Calculations on tetragonal MgNa4Te2BrCl [No. 107] with GGA-PBE yield a volume of 27.4 Å³ per atom.

With DFT-LDA, we obtain for the neutral In_As defect (site 1 of 2) in monoclinic ordered InP0.4As0.4Sb0.2 [No. 8] (30-atom supercell) a mean radial shift ⟨Δr⟩ of the defect's first neighbours (negative if inward) of 0.081 Å and a maximum host-atom displacement of 0.126 Å.

Calculations on a (100)-oriented monoclinic Cu5In3O4 surface [No. 3] (9.0 Å thick layer) with GGA-PBE yield a work function φ of 3.70 eV.

Calculations on the Si_Al defect (site 2 of 3) in monoclinic Al3Ga4As7 [No. 8] (1 of 6 replaced) with GGA-PBE (remark: doubtful) yield a substitution energy of 1.65 eV.

Calculations on the neutral Pd_i defect in monoclinic PdPtSi2 [No. 11] (32-atom supercell, -3% in-plane biaxial strain, (010)-oriented in the ordered crystal's frame) with GGA-PBEsol yield a maximum host-atom displacement of 0.448 Å.

Calculations on the Cl_Se defect in trigonal HfSe2 [No. 164] ((0001)-oriented, in-plane biaxial strain of -0.75%, 1 of 18 sites doped) with PET-OMAD-S+D3(BJ) (machine-learned potential) yield a substitution energy of -0.80 eV.

With TPSS, we obtain for the N_O defect (4-fold site) in tetragonal SnRuSr2O6 [No. 87] (dopant: N, 16.7%) (remark: not the ground state) an electronic density of states near the Fermi level (within about 0.4 eV) of 0.203 states/eV per atom, a spin polarization ratio near the Fermi energy of 9.29 %, a M_tot per cell of 2.973 μ_B and a largest atomic spin magnetic moment of 1.711 μ_B.

With GGA-PBEsol, we obtain for a (100)-oriented orthorhombic NiPdGe2 surface [No. 31] (5.3 Å thick layer) a surface energy σ of 1.42 J m⁻².